Simulation summary

1. magnesium oxide, carbon at the oxygen position, q = +4, C displaced from the lattice site on relaxation, similar to a vacancy–interstitial complex: DFT (r2SCAN) interatomic distance between C and the 5th through 7th closest of the magnesium atoms adjacent to it or to its unrelaxed position 3.60 Å, radial force constant for the 5th to 7th shortest C–Mg contacts (counting Mg atoms neighbouring C or its unrelaxed site) 0.4 eV/Å²